Co6BSn2 (space group Fm-3m, #225) by BEEF-vdW -> formation enthalpy -0.04 eV per atom
magnesium tin oxide MgSn2O3 (space group Pmmn, #59) by rev-vdW-DF2 -> calculated bandgap energy 0.99 eV
CdI2-type TiTe2 by HSEsol -> density of electronic states g(E) within roughly 0.4 eV on either side of the Fermi level 0.334 states/eV per atom
Ruddlesden-Popper Sr3Fe2O6 (space group I4/mmm), (101) surface, 3.7 Å film by HSEsol (remark: not the ground state) -> max. atomic spin moment m_s 3.879 Bohr magnetons
sodium cadmium indium sulfide NaCd2InS4 (space group I-42m, #121) by HSE06 -> formation enthalpy -0.88 eV per atom
Pt2NiCu5 intermetallic (space group P-4m2, #115) by PET-OMat-S (machine-learned potential) -> G_VRH 63.26 GPa, polycrystalline Young's modulus (Hill) 169.6 GPa, elastic stiffness c11 223.1 GPa, elastic stiffness c12 155.4 GPa, elastic stiffness c13 153.0 GPa, elastic stiffness c33 226.0 GPa
MgSc2Co intermetallic (space group P4/mmm, #123), (1 1 0) facet, film 4.4 angstroms in thickness by r²SCAN (remark: doubtful) -> electron work function 3.45 eV
PdCu intermetallic (space group R-3m, #166), neutral C at an interstitial site (C_i), 32 atoms per supercell by r²SCAN+rVV10 -> density of electronic states g(E) within roughly 0.4 eV on either side of the Fermi level 0.453 states/eV per atom
PbBiO2F (space group P21/m), neutral O vacancy (next to 1 Bi and 3 Pb), 30-atom cell, from the pure elements by SevenNet-l3i5 (machine-learned potential) -> ΔE_f 3.43 eV
LaNi2Ga intermetallic, slab cut parallel to the (10-10) plane, approximately 11 Å thick, indexed in the ordered unit cell, with Ce on the outermost La sites by r²SCAN -> density of electronic states g(E) within roughly 0.2 eV on either side of the Fermi level 0.812 states/eV per atom, spin polarisation of the electronic states near the Fermi level 23.19 %, max. atomic spin moment m_s 0.613 Bohr magnetons
W5Mo3 intermetallic (space group R32, #155) by PBEsol -> wavenumber of the lowest-lying optical phonon at the Brillouin zone centre (negative if imaginary) 108.0 cm-1
MgScCuZn (space group F-43m), (110) surface, 4.5 Å film by PBEsol -> calculated bandgap energy 0.00 eV
Y2TeS (space group P63/mmc, #194), neutral S vacancy (V_S), 32-atom cell, chemical potentials of the pure elements by HSE06 (remark: doubtful: it includes the strain energy of another functional's geometry) -> ΔE_f 5.05 eV
Ti4Ag2Al9Fe intermetallic (space group Cm, #8), two dopants in close proximity by rMS-RPBEl (remark: doubtful: it includes the strain energy of another functional's geometry) -> pair association energy (negative favors association) 0.561 eV
zirconium tin selenide ZrSnSe4 (space group P2/c, #13), atomically thin sheet, 1-layer-thick film by HSE06+D3 -> ionization energy 6.58 eV
Mg3ZnGe2Si2O12 (space group P1, #1) by r²SCAN -> ρ_calc 4.182 g/cm^3, ⟨d_NN⟩ 1.747 Å, unit-cell parameter a 5.077 Å, lattice constant b 6.517 Å, lattice constant c 6.538 Å, Mg–neighbour distance averaged over the 6 closest atoms 2.110 Å
zinc copper oxide Zn3CuO4 (space group Pm-3m, #221) by HSE06 (remark: doubtful: it includes the strain energy of another functional's geometry) -> formation enthalpy -1.13 eV per atom
Sr2Pd4PAs3 (space group P-4m2, #115) by r²SCAN -> unit-cell parameter a 4.417 Å, lattice constant c 10.02 Å
gamma-Y2Si2O7, Sb replacing Si (Sb_Si), 1 in every 8 substituted by HSE06 -> ΔE_sub 7.00 eV
Hf2Pt9Bi intermetallic (space group P4/mmm, #123), neutral Pt vacancy (V_Pt) (site 3 of 4), 24-atom cell, chemical potentials of the pure elements by MACE-MPA-0 (machine-learned potential) -> ΔE_f 1.98 eV
Cd4SSe2Te(1 0 0) (space group I-42m, #121), film 6.1 angstroms in thickness by PBEsol -> ionization energy 5.89 eV
V4C3 (space group Cmmm), neutral V vacancy (4-fold site), 28-atom cell, C-rich by HSE06 (remark: doubtful: it includes the strain energy of another functional's geometry) -> ΔE_f 2.90 eV
Ti3Sn intermetallic (space group Pm-3m, #221), Ge replacing Sn (Ge_Sn), 1 in every 8 substituted by BEEF-vdW -> density of electronic states g(E) within roughly 0.4 eV on either side of the Fermi level 1.492 states/eV per atom
HfGe2BiO8 (space group I-4m2, #119) by mBEEF (remark: doubtful: it includes the strain energy of another functional's geometry) -> formation enthalpy -2.11 eV per atom